Computed values

We ran r2SCAN+rVV10//rev-vdW-DF2 on *CH3NH2 → *CH3NH + *H on the Ni/Si-terminated NiSi(111) facet (remark: the same calculation in rev-vdW-DF2 missed its lab check) and found that its activation barrier from the adsorbed reactant is 0.87 eV and its energy of the transition state relative to the gas-phase reactant is -0.83 eV.

We ran rev-vdW-DF2//r2SCAN+rVV10 on the reaction 1/2 H2(g) → H(surface) on H-adsorbed Ir(100) (θ = 10.2 H/nm², initially adsorbate-free surface) (simulation cell with a 1.18 nm² cross-section parallel to the surface) (remark: r2SCAN+rVV10 missed its lab check) and found that its mean reaction energy (from zero up to this coverage) is -0.66 eV and its mean reaction energy (from 6.8 per nm² up to this coverage) is -0.70 eV.

When C2H4* + O* -> CH2CH* + OH* on Pt (111) is calculated with RPBE//rev-vdW-DF2 (remark: not checked against measurements), the reaction energy (each species adsorbed separately) is 0.10 eV.

When interstitial F in zinc-blende GaAs [F-43m] is calculated with DFT-r2SCAN, the Bader charge of the F atom (defect charge +1) is -0.75 e and the Bader charge of the F atom (defect charge -1) is -0.85 e.

We ran ωB97M-V/SMD//B3LYP-D4 on the fifth transition state in the aqueous cleavage of the Si-O bond of Si(NH2)2(OH)-OSiH3 (a cluster model of silicon oxynitride) by acid hydrolysis with H3O⁺ (3 further explicit waters, etchant at 1 mol/L, associative path; at this point: 3 H transfers) and found that its Si-O Wiberg bond order (bond to the leaving group) is 0.51, its intrinsic atomic orbital charge on the central Si is 1.79 e and its intrinsic atomic orbital charge on the leaving O is -0.99 e.

When (Er, H) co-doped anatase TiO2 (1 Er_Ti + 1 H_i in 8 f.u.) (energetically preferred among sampled configurations, mechanically free, P1 structure, axes a ≤ b of the anatase parent cell) is calculated with DFT (LDA) (remark: the same calculation in PBEsol on the r2SCAN+rVV10 structure missed its lab check), the optical permittivity along a is 5.97, the optical permittivity along b is 6.33 and the optical permittivity along c is 5.68.

When an aluminum-on-nitrogen antisite in AlN (most stable configuration of each charge state) is calculated with DD-r2SCAN (remark: not checked against measurements), the lowest principal value of the elastic dipole (positive if it expands the crystal) (charge 0) is 25.0 eV, the middle principal value of the elastic dipole (positive if it expands the crystal) (charge 0) is 25.0 eV and the highest principal value of the elastic dipole (positive if it expands the crystal) (charge 0) is 31.6 eV.

We ran rev-vdW-DF2//r2SCAN+rVV10 on the reaction Hf(NO3)4 → HfN4O12* (with its ring open) at a full inhibitor layer of butanethiol (bound by BuSH → C4H9S* + ½ H2; 6.1 per nm²), less one molecule per cell, on bare Cu(111) (1.48 nm² cell) (remark: not checked against measurements; the inhibitors move aside, over an unknown barrier) and found that its reaction energy (from the separated reactants to the adsorbed products) is -0.27 eV.

We ran r2SCAN ΔSCF on an In atom (with a share of the trapped electrons; neighbours O at 2.11, 2.19, 2.21 and 2.26 Å; nearest metal In at 2.83 Å; 3.32 Å from the defect) at interstitial H (charge -1; as a hydroxyl; nearest metals Ga at 2.4 Å, Zn at 2.6 Å, Zn at 2.8 Å, In at 2.9 Å and Ga at 3.0 Å) in non-crystalline In–Ga–Zn oxide with [In]:[Ga]:[Zn] = 4:2:3 (remark: not checked against measurements; a learned potential made the glass; metals trap two of the electrons, and in HSE06 such forms are almost never as stable as charge +1; without the cell's charged background, about 0.2 eV higher per unit of positive charge) and found that its core-level In 3d binding-energy shift (relative to its element's mean in the defect-free film) is -0.36 eV.

We ran HSE06 on r2SCAN geometries on an O atom (bonded to 4 Zn; 3.07 Å from the defect) at an O vacancy holding one H (charge -1; as H on metal; the missing O was bonded to 1 In, 1 Ga and 2 Zn; nearest metals Zn at 1.6 Å, In at 1.6 Å, Zn at 2.1 Å, Zn at 2.4 Å and Ga at 2.9 Å) in non-crystalline In–Ga–Zn oxide with [In]:[Ga]:[Zn] = 1:1:4 (remark: such values missed their lab check; a learned potential made the glass; it may ionize in a larger cell; metals trap two of the electrons, and in HSE06 such forms are almost never as stable as charge +1) and found that its quadrupole coupling C_Q of ¹⁷O is -2.52 MHz.

We ran DFT-r2SCAN on zinc- and hafnium-codoped wurtzite AlN, with 8.33% and 8.33% of cation sites occupied, respectively ((0001) film, biaxial strain ε = +2%, one quasi-random cation arrangement in an Al40Zn4Hf4N48 cell) (remark: the same calculation in r2SCAN+rVV10 missed its lab check) and found that its electromechanical coupling kt² is 13.9 %.

We ran RPBE//rev-vdW-DF2 on CH3CH adsorbed on the Mo(110) surface (remark: the same calculation in rev-vdW-DF2 missed its lab check) and found that its formation energy (against CH4(g) and H2(g)) is 1.62 eV.

When the short-circuited V/BaTiO3/V heterostructure (tetragonal P4mm film, all layers (001)-oriented) (17 cation planes thick, ending in TiO2, bcc V strained to fit the film, abrupt single-domain model, planes counted from the interface that the polarization points away from) is calculated with r2SCAN+rVV10 (remark: not checked against measurements; the electrode is strained by up to 5.9%), the out-of-plane polar cation-anion offset in cation plane 13 is 0.12 Å, the out-of-plane polar cation-anion offset in cation plane 14 is 0.09 Å, the out-of-plane polar cation-anion offset in cation plane 15 is 0.09 Å, the out-of-plane polar cation-anion offset in cation plane 16 is 0.07 Å and the out-of-plane polar cation-anion offset in cation plane 17 is 0.00 Å.

When dicarbonyl(methylcyclopentadienyl)(nitrosyl)molybdenum adsorbed on a full inhibitor layer of acetic acid (bound by AcOH + NH2* → C2H3O2* + NH3; 4.3 per nm²) on amorphous Si3N4 with 4.3 NH2 and 4.3 NH per nm² (1.16 nm² cell) is calculated with rev-vdW-DF2//r2SCAN+rVV10 (remark: not checked against measurements; one patch of a glass that a learned potential made; the slab has a lower form), the molecular adsorption energy (negative if bound) is -0.75 eV.

When the Pd–W pair (neutral atoms, isolated) (spin-polarized (unrestricted), lowest state found) is calculated with scalar-relativistic Hartree-Fock (remark: unlike r2SCAN's), the net number of unpaired spins (1.4 Å apart) is 4 and the net number of unpaired spins (1.5 Å apart) is 4.

When the reaction Co(CO)4* → Co(CO)3* + CO* on Co(0001) is calculated with harmonic transition-state theory on optB88-vdW//rev-vdW-DF2 (remark: the same calculation in rev-vdW-DF2 missed its lab check on barriers; it probably has a faster way to split; further bonds break past the saddle), the log10 of the reaction probability per collision from the gas (300 °C) is 0.0.

We ran r2SCAN+rVV10//rev-vdW-DF2 on an ethylbenzene adlayer on Ru(0001) (1.59 nm² cell, PhEt: ethylbenzene) (remark: not checked against measurements) and found that its mean adsorption energy per adsorbate (negative if bound) (0.6 per nm²) is -3.06 eV, its mean adsorption energy per adsorbate (negative if bound) (1.3 per nm²) is -2.90 eV, its mean adsorption energy per adsorbate (negative if bound) (1.9 per nm²) is -2.75 eV and its mean adsorption energy per adsorbate (negative if bound) (2.5 per nm²) is -2.45 eV.

We ran DD-PBE0 on HSE06 geometries on Zn on Ga's site in InGaZnO4 [P2/m] (Ga and Zn ordered in rows, charge +1, spin 1, about Cs symmetry, nucleus: Zn with 4 O at 1.94 to 1.99 Å, 2.47 Å from the atom with the most spin, mean of 2 alike) and found that its net spin on the atom (in its Voronoi cell) is 0.014 electrons.

When a free-standing (101) film of 5 cation layers cut from tetragonal (P42/nmc) ZrO2 (indexed on a 3.6 × 3.6 × 5.2 Å cell, with 4 × (O replaced by NH) on each face per 45 Å² cell) is calculated with r2SCAN on r2SCAN+rVV10 geometries (remark: not checked against measurements; sensitive to the arrangement of H), the magnitude of the difference between its faces' vacuum levels is 0.01 eV.

When an ordered monolayer of the thiol C12H23F3S (R-SH → RS* + H*, R = 12,12,12-trifluorododecyl, H* on a surface anion) on bare α-Al2O3(0001) slab (molecular coverage 3.83 nm⁻², 3 per periodic cell) is calculated with rev-vdW-DF2 (remark: this kind of calculation missed its lab check; includes a rearrangement of the surface; a surface atom has sunk, which raises the work function, and another form may be as low), the monolayer thickness (from the uncoated surface's top atom to the molecules', not counting H) is 13.7 Å.

When an additional O atom in a-Ta2N (saddle point that sets the percolation threshold energy in one cell, nearby Ta at 1.98, 1.99 and 2.20 Å) is calculated with DFT-r2SCAN (remark: a learned potential made the glass), the Bader charge of O is -1.32 e, the rough partial volume of O is 9.2 Å³ and the largest displacement of a host atom (one of Ta) is 0.65 Å.

When an ordered monolayer of the phosphonic acid C6H6F9O3P (R-PO(OH)2 → RPO3H* + ½ H2, R = 1H,1H,2H,2H-perfluorohexyl) on pristine W(110) (molecular coverage 3.54 nm⁻², 1 per periodic cell) is calculated with r2SCAN+rVV10 on rev-vdW-DF2 geometries (remark: not checked against measurements), the reaction energy per molecule (from the uncoated surface and the gas, negative if favourable) is -3.24 eV and the work function of the uncoated surface is 5.02 eV.

We ran r2SCAN+rVV10 on the etch step (*Si)(*SiH)2SiH + HCl(g) → (*SiH)2SiHCl + *SiH (HCl breaking the Si-Si back bond) on H-Si(110) surface with each top Si atom singly terminated (computational cell spanning 1.25 nm² in the surface plane) (remark: not checked against measurements) and found that its adsorption energy before reaction (negative if bound) is -0.13 eV and its reaction energy (from the separated reactants to the product) is -0.40 eV.

When the reaction ClNO2(g) + e⁻ → ClNO⁻(g, weakly bound fragment complex) + O(g) is calculated with ωB97M-V//ωB97X-D3(BJ) (remark: not checked against measurements), the thermochemical threshold energy at 0 K is 0.79 eV.